| compound | symmetry | case | experiment | theory | result |
|---|---|---|---|---|---|
| hexagonal AcAt3 | P63/m | - | - | r2SCAN+rVV10 | formation enthalpy -1.5 eV atom⁻¹ |
| tetragonal Be4Cu3Rh | P4/mmm | H_{i} defect | - | r2SCAN | binding energy of a single interstitial H atom -0.90 eV; effective volume of one added hydrogen atom 3.8 Å^3 |
| tetragonal Au2BaO2 | I41/amd | - | - | HSE06 | theoretical energy band gap 2.6 eV |
| Ba3Ni17Ga10 | R-3m | - | - | r2SCAN | calculated density 7.55 g/cc; decomposition energy (negative if stable) 67 meV/atom; E_coh per atom 4.07 eV atom⁻¹; density of states at the Fermi energy 0.49 per eV per atom |
| thortveitite-type In2Si2O7 | - | - | - | derived from the study of a defect (r2SCAN, against HSE06's band edges), and from the study of self-trapping (r2SCAN, with the carrier's self-interaction removed) | ΔE for replacing h⁺ with H⁺ -1.26 eV |
| tetragonal Zn2FeTi2 | I4/mmm | (001)-oriented surface | - | r2SCAN | electron work function 4.0 eV |
| orthorhombic Na2SiAs2 | Ibam | - | - | r2SCAN+rVV10 | net magnetization 0.0 Bohr magnetons per atom |
| orthorhombic Al2BiLaO6 | Imm2 | - | - | HSE06 | net magnetization 0.0 Bohr magnetons per atom |
| rhombohedral ordered Ga0.25Al0.75Te | R-3m | - | - | HSE06+D3 | net magnetization 0.0 Bohr magnetons per atom |
| Sc2OsSi | F-43m | - | - | r2SCAN+rVV10 | calculated density 8.08 g/cc; decomposition energy (negative if stable) 227 meV/atom; E_coh per atom 5.97 eV atom⁻¹ |
| monoclinic MoPt15S16 | C2/m | - | - | r2SCAN | calculated density 10.57 g/cc; decomposition energy (negative if stable) 119 meV/atom; E_coh per atom 4.77 eV atom⁻¹ |
| tetragonal ordered Mg0.5Zn0.5O | P4/mmm | - | - | G₀W₀@r2SCAN | theoretical E_g,dir − E_g (G0W0, no excitonic effects) 1.30 eV |
| orthorhombic AlMg2LiTeSe3 | Pmn21 | - | - | r2SCAN+rVV10 | calculated density 3.54 g/cc; decomposition energy (negative if stable) 26 meV/atom; E_coh per atom 3.68 eV atom⁻¹ |
| monoclinic ZrCrSc2Ge4Se12 | C2 | (11-1)-oriented surface | - | r2SCAN+rVV10 | surface energy 0.4 J m⁻² |
| Ag2MgCl4 | Fd-3m | - | - | HSE06 | theoretical E_g (direct) 3.93 eV |
| tetragonal Pb2Tl2Cu | P4bm | (001)-oriented surface | - | r2SCAN | surface energy 0.3 J m⁻² |
| tetragonal HfMgAs2 | I41/amd | - | - | r2SCAN | theoretical energy band gap 0.0 eV |
| monoclinic Ta2La2O7Br2 | C2/m | - | - | HSE06 | theoretical energy band gap 3.6 eV |
| B2 RhHf | - | (210)-oriented surface | - | r2SCAN | surface energy 1.9 J m⁻² |
| rhombohedral Nb2PbO6 | R3m | - | Nb2PbO6 (changbaiite, R3m): density = 6.48 g/cm³ | PBEsol | calculated density 6.46 g/cc; decomposition energy (negative if stable) 46 meV/atom |
| tetragonal ZrSc3N4 | I4/mmm | (100)-oriented surface | - | r2SCAN | surface energy 1.4 J m⁻² |
| double perovskite CaBa2TeO6 | - | - | - | HSE06 | theoretical E_g (direct) 5.22 eV; theoretical band gap with SOC 5.22 eV |
| tetragonal Ru2SrO8 | I-4 | - | - | r2SCAN | calculated density 3.88 g/cc; decomposition energy (negative if stable) 91 meV/atom; E_coh per atom 4.65 eV atom⁻¹ |
| tetragonal TiSiP | P4/nmm | - | - | r2SCAN | formation enthalpy -0.7 eV atom⁻¹ |